Calculations on the fourth intermediate in the aqueous cleavage of the Zr-O bond of Zr(OH)3-OZr(OH)3 (a cluster model of ZrO2) by H3PO4 (3 further explicit waters, etchant at 1 mol/L, a path on which the metal first binds the new group; at this point: with the bond whole and a new group other than water on the metal) with B3LYP-D4/C-PCM yield a Zr-O distance (bond to the leaving group) of 2.190 Å.
With B3LYP-D4/C-PCM, we obtain for the second TS of F⁻-induced Zr–O bond scission in aqueous ZrF3-OZr(OH)3 (a molecular model of ZrO2) (3 further explicit waters, etchant at 1 mol/L, a path on which the metal first binds the new group; at this point: Zr-O breaks) a Zr-O distance (bond to the leaving group) of 3.239 Å and a magnitude of the imaginary frequency of 113 cm-1.
With B3LYP-D4/C-PCM, we obtain for the second transition state in the aqueous cleavage of the Zr-O bond of Zr(OH)3-OZr(OH)3 (a cluster model of ZrO2) by HO2⁻ (keeping its O-O bond) (3 further explicit waters, etchant at 1 mol/L, a path on which the metal first binds the new group; at this point: H transfer) a Zr-O distance (bond to the leaving group) of 2.045 Å and a magnitude of the imaginary frequency of 591 cm-1.
With B3LYP-D4/C-PCM, we obtain for the third intermediate in the aqueous cleavage of the Zr-O bond of Zr(OH)3-OSi(OH)3 (a cluster model of a silicate of Zr) by HF2⁻ (3 further explicit waters, etchant at 1 mol/L, a path on which the metal first binds the new group; at this point: with the bond whole and a new group other than water on the metal) a Zr-O distance (bond to the leaving group) of 2.336 Å.
Calculations on gaseous Zr(OtBu)4⁻ (doublet, anion of: tetrakis(tert-butoxo)zirconium) with ωB97X-D3(BJ) (remark: the ion is at best metastable) yield a Zr-O distance (center to ligand) of 2.033 Å, a smallest O-Zr-O angle of 92 degrees and a largest O-Zr-O angle of 159 degrees.
Calculations on the gas-phase protolysis ZrF4 + HCOOH → Zr(HCOO)F3 + HF with ωB97X-D3(BJ) yield a Zr-O distance (new bond in the first product) of 2.18 Å, a Zr-O Mayer bond order (new bond in the first product) of 0.97, a Hirshfeld charge on the Zr in the first product of 0.96 e, a H-F distance (new bond in the second product) of 0.93 Å and a H-F Mayer bond order (new bond in the second product) of 0.97.
Calculations on gaseous Zr(OtBu)2⁺ (doublet, cation of: bis(tert-butoxo)zirconium) with ωB97X-D3(BJ) yield a Zr-O distance (center to ligand) of 1.841 Å and a O-Zr-O angle of 111 degrees.
With ωB97X-D3(BJ), we obtain for the protonolysis reaction ZrCl4(g) + HCOOH(g) → Zr(HCOO)Cl3(g) + HCl(g) a Zr-O distance (new bond in the first product) of 2.17 Å, a Zr-O Mayer bond order (new bond in the first product) of 1.05, a Hirshfeld charge on the Zr in the first product of 0.67 e, a H-Cl distance (new bond in the second product) of 1.28 Å and a H-Cl Mayer bond order (new bond in the second product) of 0.99.
Calculations on gaseous ZrOCl⁺ (singlet, cation of: chlorooxozirconium) with ωB97X-D3(BJ) yield a Zr-O distance of 1.681 Å, a Zr-Cl distance of 2.279 Å and a Cl-Zr-O angle of 108 degrees.
Calculations on the 1st TS of Zr-O scission in ZrO2 wet etching (etchant HF, water solvent, cluster model Zr(OH)2F-OZr(OH)3) (3 further explicit waters, etchant at 1 mol/L, a path on which the metal first binds the new group; at this point: Zr-F forms and H transfer) with B3LYP-D4/C-PCM yield a Zr-O distance (bond to the leaving group) of 2.346 Å, a magnitude of the imaginary frequency of 148 cm-1, a Zr-F distance (forming bond) of 2.572 Å and an angle between the forming bond and the bond to the leaving group of 56 degrees.
Calculations on gaseous Zr(OMe)3⁻ (singlet, anion of: trimethoxozirconium) with ωB97X-D3(BJ) yield a Zr-O distance (center to ligand) of 1.957 Å and a O-Zr-O angle of 120 degrees.
Calculations on the fourth transition state in the aqueous cleavage of the Zr-O bond of Zr(OH)3-OZr(OH)3 (a cluster model of ZrO2) by two HF (3 further explicit waters, etchant at 1 mol/L, its parts already together, a path on which the metal first binds the new group; at this point: Zr-O breaks) with B3LYP-D4/C-PCM yield a Zr-O distance (bond to the leaving group) of 3.061 Å and a magnitude of the imaginary frequency of 116 cm-1.
Calculations on the second transition state in the aqueous cleavage of the Zr-O bond of Zr(OH)3-OSi(OH)3 (a cluster model of a silicate of Zr) by HF2⁻ (3 further explicit waters, etchant at 1 mol/L, a path on which the metal first binds the new group; at this point: Zr-F forms) with B3LYP-D4/C-PCM yield a Zr-O distance (bond to the leaving group) of 2.021 Å, a magnitude of the imaginary frequency of 87 cm-1, a Zr-F distance (forming bond) of 3.087 Å and an angle between the forming bond and the bond to the leaving group of 74 degrees.
With ωB97X-D3(BJ), we obtain for gaseous ZrOF (name: fluorooxozirconium) a Zr-O distance of 1.724 Å, a Zr-F distance of 1.920 Å and a F-Zr-O angle of 110 degrees.
Calculations on gaseous Zr(OiPr)2⁺ (doublet, cation of: diisopropoxozirconium) with ωB97X-D3(BJ) yield a Zr-O distance (center to ligand) of 1.843 Å and a O-Zr-O angle of 111 degrees.
Calculations on the gas-phase reaction Zr(N(CH3)2)4 + HOSiH2OSiH2OH → Zr(OSiH2OSiH2OH)(N(CH3)2)3 + HN(CH3)2 (second reactant: a molecular model of a pair of neighbouring silanols; surface modeled: silica) with ωB97X-D3(BJ) (remark: a species has a lower, rearranged form) yield a Zr-O distance (new bond in the first product) of 1.99 Å, a Zr-O Mayer bond order (new bond in the first product) of 0.79 and a Hirshfeld charge on the Zr in the first product of 0.72 e.
With ωB97X-D3(BJ), we obtain for the protonolysis reaction ZrCl4(g) + H2O2(g) → Zr(OOH)Cl3(g) + HCl(g) a Zr-O distance (new bond in the first product) of 1.99 Å, a Zr-O Mayer bond order (new bond in the first product) of 1.21, a Hirshfeld charge on the Zr in the first product of 0.65 e, a H-Cl distance (new bond in the second product) of 1.28 Å and a H-Cl Mayer bond order (new bond in the second product) of 0.99.
Calculations on the first intermediate in the aqueous cleavage of the Zr-O bond of Zr(OH)3-OSi(OH)3 (a cluster model of a silicate of Zr) by HCl (3 further explicit waters, etchant at 1 mol/L, its parts already together, a path on which the metal first binds the new group; at this point: with the bond whole and a new group other than water on the metal) with B3LYP-D4/C-PCM yield a Zr-O distance (bond to the leaving group) of 2.017 Å, a Zr-Cl distance (new bond) of 2.577 Å and an angle between the new bond and the bond to the leaving group of 158 degrees.
With B3LYP-D4/C-PCM, we obtain for the intermediate (IM) on the aqueous-phase pathway for Zr–O bond breaking by HBr in the Zr(OH)3-OZr(OH)3 cluster model of ZrO2 (3 further explicit waters, etchant at 1 mol/L, its parts already together, a path on which the metal first binds the new group; at this point: with the bond whole and a new group other than water on the metal) a Zr-O distance (bond to the leaving group) of 2.166 Å, a Zr-Br distance (new bond) of 2.817 Å and an angle between the new bond and the bond to the leaving group of 79 degrees.
Calculations on gaseous Zr(OEt)3⁺ (singlet, cation of: triethoxozirconium) with ωB97X-D3(BJ) yield a Zr-O distance (center to ligand) of 1.871 Å, a smallest O-Zr-O angle of 111 degrees and a largest O-Zr-O angle of 112 degrees.
With ωB97X-D3(BJ), we obtain for gaseous Zr(OH)⁺ (triplet, cation of: hydroxozirconium) a Zr-O distance of 1.831 Å.
With B3LYP-D4/C-PCM, we obtain for the second TS of Cl⁻-induced Zr–O bond scission in aqueous Zr(OH)3-OZr(OH)3 (a molecular model of ZrO2) (3 further explicit waters, etchant at 1 mol/L, a path on which the metal first binds the new group; at this point: Zr-O breaks) a Zr-O distance (bond to the leaving group) of 3.152 Å and a magnitude of the imaginary frequency of 81 cm-1.
Calculations on the third transition state in the aqueous cleavage of the Zr-O bond of Zr(OH)3-OZr(OH)3 (a cluster model of ZrO2) by HO2⁻ (keeping its O-O bond) (3 further explicit waters, etchant at 1 mol/L, a path on which the metal first binds the new group; at this point: Zr-O forms and H transfer) with B3LYP-D4/C-PCM yield a Zr-O distance (bond to the leaving group) of 1.933 Å, a magnitude of the imaginary frequency of 94 cm-1, a Zr-O distance (forming bond) of 2.813 Å and an angle between the forming bond and the bond to the leaving group of 98 degrees.
With B3LYP-D4/C-PCM, we obtain for the transition state in the aqueous cleavage of the Zr-O bond of ZrF3-OZr(OH)3 (a cluster model of ZrO2) by OH⁻ (3 further explicit waters, etchant at 1 mol/L, hydrolysis; at this point: Zr-O breaks) a Zr-O distance (bond to the leaving group) of 3.413 Å and a magnitude of the imaginary frequency of 58 cm-1.
With B3LYP-D4/C-PCM, we obtain for the intermediate in the aqueous cleavage of the Zr-O bond of Zr(OH)3-OZr(OH)3 (a cluster model of ZrO2) by F⁻ (3 further explicit waters, etchant at 1 mol/L, a path on which the metal first binds the new group; at this point: with the bond whole and a new group other than water on the metal) a Zr-O distance (bond to the leaving group) of 2.190 Å, a Zr-F distance (new bond) of 2.066 Å and an angle between the new bond and the bond to the leaving group of 84 degrees.
Calculations on the third transition state in the aqueous cleavage of the Zr-O bond of Zr(OH)3-OZr(OH)3 (a cluster model of ZrO2) by H2O2 (keeping its O-O bond) (3 further explicit waters, etchant at 1 mol/L, a path on which the metal first binds the new group; at this point: Zr-O forms and 3 H transfers) with B3LYP-D4/C-PCM yield a Zr-O distance (bond to the leaving group) of 2.004 Å, a magnitude of the imaginary frequency of 1109 cm-1, a Zr-O distance (forming bond) of 2.258 Å and an angle between the forming bond and the bond to the leaving group of 98 degrees.
With B3LYP-D4/C-PCM, we obtain for the first transition state in the aqueous cleavage of the Zr-O bond of Zr(OH)3-OZr(OH)3 (a cluster model of ZrO2) by HF2⁻ with NH4⁺ (3 further explicit waters, etchant at 1 mol/L, its parts already together, a path on which the metal first binds the new group; at this point: Zr-F forms) a Zr-O distance (bond to the leaving group) of 1.953 Å, a magnitude of the imaginary frequency of 109 cm-1, a Zr-F distance (forming bond) of 2.920 Å and an angle between the forming bond and the bond to the leaving group of 80 degrees.
Calculations on gaseous Zr(OMe)3(OEt) with PBE0-D3(BJ) yield a Zr-O distance (centre to ligand) of 1.925 Å, an intrinsic atomic orbital charge on the central Zr of 1.61 e and a Bader charge on the central Zr of 2.65 e.